Computed values

1. clean W(110) surface, reaction [C6H12BO2]* + HfCl4 → Cl* + [C6H12BO2]HfCl3* at a full inhibitor layer of pinacolborane (bound by HBpin → BC6H12O2* + ½ H2; 2.7 per nm²), 1.48 nm² cell, gas at 10 Pa: transition-state theory on rev-vdW-DF2//r2SCAN+rVV10 (remark: not checked against measurements; from a constrained structure, not a true saddle; the top may be a constrained point on the way into the layer; with estimated vibrations) log10 of the net rate per site in s⁻¹, ignoring competing reactions (150 °C) -24.2, log10 of the net rate per site in s⁻¹, ignoring competing reactions (250 °C) -19.8, log10 of the net rate per site in s⁻¹, ignoring competing reactions (350 °C) -16.8
2. a-SiO₂ with an OH site density of 4.1 sites/nm², reaction O-H* + Y(MeCp)3 → O-Y(MeCp)2* + MeCpH (Y(MeCp)3 = tris(methylcyclopentadienyl)yttrium) at a full inhibitor layer of (dimethylamino)trimethylsilane (bound by SiMe3(NMe2) + H* → SiC3H9* + C2H7N; 2.8 per nm²), 1.45 nm² cell: HSE06-D3(BJ)//r2SCAN+rVV10 (remark: not checked against measurements; a product has no bond to the surface, and might desorb; a spectator ligand has slipped on or left its metal; one patch of a glass that a learned potential made; other bonds change too; the slab has a lower form) reaction energy (from the separated reactants to the adsorbed products) 1.84 eV, reaction energy (from the separated reactants to the separated products) 2.21 eV
3. amorphous HfO2 with 6.7 OH per nm², butylsilane adsorbed, 1.19 nm² cell, gas at 10 Pa: transition-state theory on HSE06-D3(BJ)//r2SCAN+rVV10 (remark: not checked against measurements; one patch of a glass that a learned potential made) log10 of the equilibrium fractional coverage by the intact molecule, ignoring reactions (250 °C) -3.7
4. TiN (100), bare, reaction [C8H17S]* + Mo(CO)6 → [C8H17S]Mo(CO)5* + CO at a full inhibitor layer of 1-octanethiol (bound by OctSH → C8H17S* + ½ H2; 5.6 per nm²), less one molecule per cell,, 1.78 nm² cell, gas at 10 Pa: transition-state theory on r2SCAN+rVV10 (remark: not checked against measurements; from a constrained structure, not a true saddle; its electronic state is in doubt; the reference layer relaxed to a lower form; with estimated vibrations) Arrhenius activation energy of the reaction from the adsorbed state (250 °C) 3.03 eV, log10 of the prefactor of the reaction from the adsorbed state in s⁻¹ (250 °C) 10.6, log10 of the rate constant of the reaction from the adsorbed state in s⁻¹ (250 °C) -18.6
5. clean Cu(111) surface, reaction HfCp(NMe2)3 → C11H22HfN3* + H* (by C-H scission; HfCp(NMe2)3 = (cyclopentadienyl)tris(dimethylamido)hafnium) at a full inhibitor layer of thiophene (bound by thiophene → C4H3S* + ½ H2; 4.7 per nm²), less one molecule per cell,, 1.48 nm² cell: rev-vdW-DF2//r2SCAN+rVV10 (remark: not checked against measurements; a product has no bond to the surface, and might desorb) reaction energy (from the separated reactants to the adsorbed products) 0.19 eV
6. clean Ru(0001) surface, tris(acetylacetonato)rhodium adsorbed on a full inhibitor layer of aniline (bound by aniline → C6H6N* + ½ H2; 1.9 per nm²), less one molecule per cell,, 1.57 nm² cell: optB88-vdW//r2SCAN+rVV10 (remark: not checked against measurements) molecular adsorption energy (negative if bound) -1.46 eV